Calculated properties

formula; symmetry; system; method; remark; result; experiment
GaFe6(10-14) slab; R-3m; -; r2SCAN; -; surface energy σ 2.3 J m-2; -
La4Y11S22; C2/m; -; r²SCAN+rVV10; -; "ρ 4.18 g cm⁻³; formation energy ΔEcp relative to the most competing phases -3 meV/atom; E_coh 6.06 eV per atom; density of states at the Fermi level 0.07 per eV per atom"; -
Tl2Li2GeTe4; Ibam; -; r²SCAN+rVV10; -; heat of formation -0.5 eV per atom; -
ordered In0.25Al0.75As; P-43m; -; DD-r²SCANH with spin-orbit coupling; -; computed bandgap 2.3 eV; -
ordered Mg0.75Hg0.25Te; P-43m; substitutional Bi impurity at the Te site; the study of a defect (r²SCAN+rVV10, along one configuration coordinate); -; "FWHM of the defect emission band at 300 K 0.33 eV; HR factor of the defect 14.2"; -
SrLaO4(001) slab; Amm2; -; r²SCAN+rVV10; may be polar; surface energy σ 0.6 J m-2; -
aragonite-type LaBO3(210) slab; -; -; r2SCAN; -; surface energy σ 0.8 J m-2; -
SbO5P; C2/c; -; r2SCAN; -; "position of the hole polaron level relative to the valence band edge 2.30 eV; hole self-trapping energy 0.963 eV"; -
MoZr15Pb16O48; P1; -; r2SCAN; the magnetic order is undecided; "site magnetic moment (max.) 0.99 μ_B; net magnetization 0.02 T; magnetic energy difference ΔE = E_other − EFM (lowest-energy other order) 0.0 meV per magnetic atom"; -
SnCdAg2S4; Pm; -; r²SCAN+rVV10; -; volume per atom 24 Å3/atom; -
Ti2Pr2O7; Fd-3m; ion: Cu, by: interstitial, directions: 1; r²SCAN (on a learned potential's structures, which DFT didn't relax again where its forces were small, with any size correction from that potential's own relaxations); -; Em (Cu_i, lowest-barrier path) 1.486 eV; -
CdAg2SiTeS3; Cm; -; HSE06; -; "computed lowest direct bandgap 1.72 eV; computed band gap including spin-orbit coupling 1.50 eV"; -
AlSbB2O6; C2; -; HSE06; -; volume per atom 14 Å3/atom; -
BaCa7Hf12O32; Cm; -; r2SCAN; -; volume per atom 14 Å3/atom; -
Cu9BaSi4(111) slab; I4/mcm; -; r2SCAN; -; surface energy σ 1.4 J m-2; -
Rb2Se2; P-62m; -; r²SCAN+rVV10; -; B0 17 GPa; -
breyite (CaSiO3); P-1; -; r²SCAN+rVV10; -; "energy separation to the next conduction band at the CBM 1.28 eV; minimum splitting between the top two valence bands near the VBM 0.08 eV; mh* along the lightest direction 1.08 m0; magnitude of the exchange splitting of the valence band edge 0.00 eV; splitting between the top two valence bands at the VBM 0.32 eV"; -
Gd3Bi2O8; Cm; -; r2SCAN; -; "computed lowest direct bandgap 0.26 eV; computed band gap including spin-orbit coupling 0.08 eV"; -
Ti5Si3B(10-12) slab; P6_3/mcm; -; r2SCAN; -; work function 4.1 eV; -
UNiBa2O6; Fm-3m; -; r2SCAN; -; "shear modulus 59 GPa; Young's modulus E 152 GPa"; -
CaBaGe; Pnma; -; r2SCAN; -; "ρ 4.15 g cm⁻³; formation energy ΔEcp relative to the most competing phases -37 meV/atom; E_coh 3.38 eV per atom"; -
Pt5RbGe3; Cmcm; -; r2SCAN; -; B0 126 GPa; -
NbTi2Ge2; P4/mbm; -; r2SCAN; -; "ρ 6.86 g cm⁻³; formation energy ΔEcp relative to the most competing phases 19 meV/atom; E_coh 5.38 eV per atom; density of states at the Fermi level 0.47 per eV per atom"; -
CaGeO3; I41/a; -; G0W0@r²SCAN, before the exciton; -; computed fundamental gap from G0W0 without electron–hole interaction 5.56 eV; -
ilmenite-type SnMgO3; -; -; G0W0 with the Bethe-Salpeter equation (from r²SCAN); estimated for the indirect exciton, with the direct one at 5.20 eV; computed G0W0+BSE optical gap 4.99 eV; SnMgO3 (phase not stated): optical gap = 3.38 eV (film, direct allowed, spray-deposited from 1:1 Mg:Sn solution, annealed at 500 C, Tauc plot)
ordered CuAlTe1.5S0.5; C2; -; HSE06; -; "computed lowest direct bandgap 2.10 eV; computed band gap including spin-orbit coupling 1.98 eV; ρ 4.92 g cm⁻³; formation energy ΔEcp relative to the most competing phases 33 meV/atom"; -
Y2Ru2Al; Immm; (112) surface; r2SCAN; -; surface energy σ 1.4 J m-2; -
CrCs2Cl4; I4/mmm; -; r2SCAN; -; B0 21 GPa; -
wurtzite-stannite MgCu2SiSe4; -; -; the study of doping limits (r²SCAN+rVV10, against HSE06's band edges); -; "CBM energy minus n-type Fermi-level pinning energy 1.381 eV; EF − EV at the p-type doping limit 0.01 eV"; -
Ag2InGaSe4; I-4; (102) surface; r²SCAN+rVV10; -; surface energy σ 0.5 J m-2; -
HgBaNa2Sb2; Pmc2_1; -; r²SCAN+rVV10; -; magnetic moment per atom 0.0 μB per atom; -
CoZr2Sc; Pnma; -; r2SCAN; -; B0 96 GPa; -